compound	space group	case	method	remark	result
Cr-Pt-In compound CrPt<sub>6</sub>In	P4/mmm	-	TM	-	DOS near E<sub>F</sub> (about ±0.4 eV) 0.865 states/eV per atom; near-E<sub>F</sub> spin polarization 39.19 %; largest on-site spin moment 2.554 μ_B
Cu3Au-type TiPt<sub>3</sub>	-	Sc incorporated on the Ti sublattice, substituted fraction x = 1/8	DFT-r2SCAN	doubtful	DOS near E<sub>F</sub> (about ±0.4 eV) 0.479 states/eV per atom
Al<sub>4</sub>NAs<sub>3</sub>	C2	neutral Al vacancy defect (next to 4 As), supercell size: 48 atoms	DFT-HSE06	-	DOS near E<sub>F</sub> (about ±0.4 eV) 0.107 states/eV per atom
Si<sub>6</sub>C<sub>5</sub>Ge	P-4m2	neutral C antisite on the Si site (site 1 of 3), supercell size: 48 atoms	DFT-PBEsol	doubtful: the cells may differ in a second way, such as a distortion that only some of them made, so their differences needn't come from the stated change	DOS near E<sub>F</sub> (about ±0.4 eV) 0.104 states/eV per atom
Ba-Sr compound BaSr	P6<sub>3</sub>/mmc	La incorporated on the Ba sublattice, substituted fraction x = 1/18	DFT-r2SCAN	-	DOS near E<sub>F</sub> (about ±0.4 eV) 1.519 states/eV per atom
iridium cobalt germanide IrCoGe<sub>4</sub>	P4/mmm	Pt incorporated on the Ir sublattice, substituted fraction x = 1/4	HSE03	-	DOS near E<sub>F</sub> (about ±0.4 eV) 0.272 states/eV per atom
PdTeI	P4<sub>2</sub>/mmc	S incorporated on the Te sublattice, substituted fraction x = 1/8	optB86b-vdW	doubtful	DOS near E<sub>F</sub> (about ±0.4 eV) 0.470 states/eV per atom
Ca-Au-Sn compound Ca<sub>3</sub>Au<sub>8</sub>Sn<sub>3</sub>	P-1	-	DFT-r2SCAN	-	DOS near E<sub>F</sub> (about ±0.4 eV) 0.354 states/eV per atom
Ti-W-Al compound TiW<sub>5</sub>Al<sub>2</sub>	P-4m2	-	DFT-PBEsol	-	DOS near E<sub>F</sub> (about ±0.4 eV) 0.552 states/eV per atom
La-Pt-Ni-Pd compound La<sub>4</sub>PtNi<sub>2</sub>Pd	Pmm2	-	optB88-vdW	-	DOS near E<sub>F</sub> (about ±0.4 eV) 0.815 states/eV per atom
Sn4SiGe5	Cm	neutral Sn vacancy (site 3 of 4), 30-atom cell	DFT-HSE06	-	DOS near E<sub>F</sub> (about ±0.4 eV) 0.168 states/eV per atom
Nb-W-Zn compound Nb<sub>14</sub>WZn	P4/mmm	-	HISS	-	DOS near E<sub>F</sub> (about ±0.4 eV) 0.835 states/eV per atom